compound, symmetry, theory, result
orthorhombic ScTi2Pt2In3, "Amm2, no. 38", r²SCAN, imaginary part of the dielectric constant due to interband transitions at 0.5 eV 48; imaginary part of the dielectric constant due to interband transitions at 0.75 eV 42; imaginary part of the dielectric constant due to interband transitions at 1 eV 44; imaginary part of the dielectric constant due to interband transitions at 1.25 eV 42; imaginary part of the dielectric constant due to interband transitions at 1.5 eV 32; imaginary part of the dielectric constant due to interband transitions at 2 eV 24
TlLaSiS4, P21, HSE, calculated Eg^dir 3.45 eV; calculated band gap including spin-orbit coupling 3.37 eV; calculated min. direct gap (incl. SOC) 3.39 eV
triclinic ZnGa2Te2Se2, "P1, no. 1", r2SCAN+rVV10, Zn 3d electron count per atom (filled states) 10; occupied Zn 3d band center relative to the valence band maximum -6.85 eV; Ga 4s electron count per atom (filled states) 1.1; occupied Ga 4s band center relative to the valence band maximum -7.12 eV; Ga 4p electron count per atom (filled states) 1.8; Te 5s electron count per atom (filled states) 1.7
trigonal BaAlRuO6, "P312, no. 149", r²SCAN, m*_DOS (electrons) 7.2 mₑ; CB effective density of states at room temperature 4.8e+20 cm⁻³; ΔE to next CB (same spin) 0.09 eV; effective mass of a hole (m*h) 4.0 mₑ; hole DOS effective mass 3.4 mₑ; hole effective density of states (Nv) at room temperature 1.6e+20 cm⁻³